Q: What does r2SCAN+rVV10 give for SnCd2K2Te4 [C2/m]?
A: The effective electron mass at 3° to the ab-plane normal is 1.2 m0 and the conduction-band effective mass normal to that direction is 0.25 m0.

Q: What does r2SCAN give for ZrH2Se [R3m]?
A: The me* in the ab plane is 0.46 m0 and the electron effective mass along the c axis is 0.81 m0.

Task: estimate the r2SCAN+rVV10 result for IrMgKCl6 [P-31c].
Answer: me* in the ab plane 11 m0 and electron effective mass along the c axis 39 m0

Task: estimate the r2SCAN+U result for IrNiLaO6 [P312].
Answer: me* in the ab plane 2.7 m0 and electron effective mass along the c axis 1.7 m0